First-principles data

Be3Zn3Se4Te2 (P3m1)
functional: DFT (r2SCAN)
heat of formation: -0.70 eV per atom

rhombohedral Co4Sb4SeS3 (R3, no. 146)
functional: DFT (r2SCAN)
heat of formation: -0.35 eV per atom

MgZrPdAg (F-43m)
functional: PET-OMat-S (machine-learned potential)
heat of formation: -0.41 eV per atom

tetragonal Mn4FePtCo4 (P4mm, no. 99)
functional: AM05
remark: doubtful: it includes the strain energy of another functional's geometry
heat of formation: 0.08 eV per atom

tetragonal Ta2MnNi (P4/mmm, no. 123)
functional: DFT (LDA)
remark: doubtful: it includes the strain energy of another functional's geometry
heat of formation: -0.15 eV per atom

monoclinic RbAlI4O12 (C2, no. 5)
functional: DFT-PBEsol
heat of formation: -0.97 eV per atom

trigonal Hg4Zn2Se5Te (P3m1, no. 156)
functional: BEEF-vdW
heat of formation: -0.23 eV per atom

InPtAu6 (I4/mmm)
functional: AM05
remark: doubtful: it includes the strain energy of another functional's geometry
heat of formation: -0.09 eV per atom

monoclinic Sc6SnGeTe4 (C2/m, no. 12)
functional: DFT (r2SCAN)
heat of formation: -1.18 eV per atom

tetragonal Y2Pt2In (P4/mbm, no. 127)
functional: r²SCAN+SOC
heat of formation: -1.17 eV per atom

MnCoZrSi2 (I-4m2)
functional: DFT (LDA)
remark: doubtful
heat of formation: -0.74 eV per atom

triclinic Au4Ag3CdIn (P-1, no. 2), P-1-ordered, unlike-pair fraction 67%
functional: hybrid DFT (HSE06)
remark: doubtful: it includes the strain energy of another functional's geometry
heat of formation: -0.13 eV per atom